Computed values

At the PBE0-D3(BJ)/SMD//B3LYP-D4 with no outer waters level, the aqueous conversion of [Ca(C5H7O2)(H2O)5]⁺ (pentagonal bipyramidal, singlet, ligand bound by 2 carbonyl O) to [Ca(C5H7O2)(H2O)6]⁺ (dodecahedral, singlet, ligand bound by 2 carbonyl O) (balanced by liquid water; ligand, in any protonation state: acetylacetonate) (remark: not checked against measurements) shows a ΔG° at 25 °C of 15.1 kJ/mol.
According to harmonic transition-state theory on RPBE//rev-vdW-DF2, the reaction Ti(N(CH3)2)2N* + H* → Ti(N(CH3)2)N* + HN(CH3)2* on N/Ti-terminated TiN(100) (remark: the saddle is only one stage's, and another may be higher; DFT didn't follow the whole path) has a log10 of the forward reaction rate per site in s⁻¹ at unit coverages and 200 °C of -0.2, a log10 of the forward reaction rate per site in s⁻¹ at unit coverages and 300 °C of 2.2, a log10 of the forward reaction rate per site in s⁻¹ at unit coverages and 400 °C of 3.9 and a log10 of the reverse rate constant in s⁻¹ at 300 °C, per site at unit coverages of 10.1.